First-principles data

Compound & System & Method & Theoretical smallest direct gap [eV] \\
\hline
α-strontium metasilicate & biaxially strained by +3.6% in the (001) plane & evGW@r2SCAN & 7.737 \\